First-principles data

We ran HSE on AgMgVO4 (#62) and found that its calculated VBM–CBM gap is 3.89 eV.

We ran r2SCANh on Ba8Pt8WTe7O48 (P312) and found that its calculated VBM–CBM gap is 3.32 eV.